DFT results

Q: What does scalar-relativistic r²SCAN give for an isolated Si⁰–La⁰ atom pair (lowest of the calculated electronic states)?
A: The excitation energy from the lowest to the next electron configuration found at 0.25 Å is 0.55 eV, the excitation energy from the lowest to the next electron configuration found at 0.3 Å is 0.42 eV, the excitation energy from the lowest to the next electron configuration found at 0.35 Å is 0.40 eV, the excitation energy from the lowest to the next electron configuration found at 0.4 Å is 0.36 eV, the excitation energy from the lowest to the next electron configuration found at 0.45 Å is 0.20 eV and the excitation energy from the lowest to the next electron configuration found at 0.6 Å is 0.72 eV.

Q: What does scalar-relativistic r²SCAN give for an isolated Ar⁰–Mo⁰ atom pair (lowest of the calculated electronic states)?
A: The excitation energy from the lowest to the next electron configuration found at 0.3 Å is 0.15 eV, the excitation energy from the lowest to the next electron configuration found at 0.35 Å is 0.82 eV, the excitation energy from the lowest to the next electron configuration found at 0.4 Å is 0.97 eV, the excitation energy from the lowest to the next electron configuration found at 0.45 Å is 0.92 eV, the excitation energy from the lowest to the next electron configuration found at 0.5 Å is 0.59 eV and the excitation energy from the lowest to the next electron configuration found at 0.6 Å is 0.18 eV.

Task: estimate the scalar-relativistic r²SCAN result for an isolated Mn⁰–Ag⁰ atom pair (lowest of the calculated electronic states).
Answer: excitation energy from the lowest to the next electron configuration found at 1.4 Å 0.70 eV, excitation energy from the lowest to the next electron configuration found at 1.5 Å 0.13 eV, excitation energy from the lowest to the next electron configuration found at 1.6 Å 0.74 eV, excitation energy from the lowest to the next electron configuration found at 1.8 Å 0.90 eV and excitation energy from the lowest to the next electron configuration found at 2 Å 0.96 eV

Q: What does scalar-relativistic r²SCAN give for a pair of neutral O atoms in vacuum (lowest of the calculated electronic states)?
A: The excitation energy from the lowest to the next electron configuration found at 0.6 Å is 0.71 eV.